Calculated properties

r²SCAN+U predicts that CaV2O5 (Pmmn) has an electrons per atom (filled shells, V 3d) of 3.0, a band centre from the valence band top (filled shells, V 3d) of -3.80 eV, an electrons per atom (filled shells, O 2p) of 5.0 and a band centre from the valence band top (filled shells, O 2p) of -4.19 eV. r²SCAN predicts that Au2Ag (Immm) has an absorption of a small sphere in water (400 to 700 nm) of 36 μm²/μm³ and an absorption of a small sphere in water (700 to 1350 nm) of 0.96 μm²/μm³. HSE predicts that NaInSe2O8 (C2/m) has a theoretical band gap of 4.49 eV. r²SCAN+rVV10 gives Sn2GeTe3 (P-3m1) a distance to the next valence band of 1.06 eV. r²SCAN predicts that Au5Cs8H (I-4) has a formation energy of -0.27 eV/atom. r²SCAN predicts that Sr2Pd2Ga (Fdd2) has a mean Bader basin volume (Sr) of 20.5 Å³, a mean Bader basin volume (Pd) of 28.0 Å³ and a mean Bader basin volume (Ga) of 24.4 Å³. r²SCAN shifted to the HSE06 gap gives V4Li3NaO12 (C2) a refractive index at long wavelengths of 1.97, an electronic permittivity of 3.87, a refractive index at 589 nm of 2.03, a birefringence at long wavelengths of 0.136, a birefringence at 589 nm of 0.138 and a Abbe number of 23. r²SCAN gives GaVHf (I4/mmm) (remark: With all its spins parallel, the crystal lies 44 meV per spin above this order in r2SCAN, which is far less than in the model. So its spins don't follow the model, and none of these values can be relied on) a mean spins with what they induce (V) of 1.5 μB. r²SCAN predicts that AlRu5Ta2B2 (P4/mbm) has a unscreened plasma energy of free electrons of 3.43 eV, a least unscreened plasma energy over polarisations of 1.95 eV, a lowest plasmon of 9.79 eV, a sunlight absorbed by an opaque piece of 49 %, a daylight through a 10 nm film of 18 % and a width of hyperbolic range of 0.00 eV. r²SCAN gives Pd5TlSe (P4/mmm) a states at the Fermi level per eV per atom of its element (Pd 4d) of 0.37, a states at the Fermi level per eV per atom of its element (Tl 6s) of 0.061, a states at the Fermi level per eV per atom of its element (Tl 6p) of 0.27 and a states at the Fermi level per eV per atom of its element (Se 4p) of 0.54. r²SCAN gives MgPd5Sb (P4/mmm) a mean Bader charge (Mg) of 1.61 e, a mean Bader charge (Pd) of -0.45 e and a mean Bader charge (Sb) of 0.66 e. r²SCAN gives PuThCa2N4 (P2/m) an electron effective mass of 13.00 m_e.